| formula | symmetry | theory | interlayer spacing in the crystal [angstrom] | closest interlayer contact distance [angstrom] |
|---|---|---|---|---|
| ScZrTe4 | P2/m | r2SCAN+rVV10 | 6.65 | 3.87 |
| YSbOSe2 | P4/nmm | r2SCAN+rVV10 | 14.32 | 3.54 |
| TaNiS5 | Cmcm | r2SCAN+rVV10 | 6.03 | 3.62 |
| TaTe3 | Cmcm | r2SCAN+rVV10 | 6.77 | 3.96 |